DD-PBE0 on HSE06 geometries run on bixbyite In₂O₃, indium-site palladium (PdIn), charge 0, spin 1/2, on the In site with 6 O at a mean 2.18 Å, about Ci symmetry, nucleus: In with 6 O at 2.14 to 2.24 Å, 3.35 Å from the atom with the most spin, mean of 2 alike, the lower in axial coupling's size of 2 such finished: e²Qq/h of ¹¹⁵In = 148 MHz, net spin within the atom's Voronoi cell = -0.001 electrons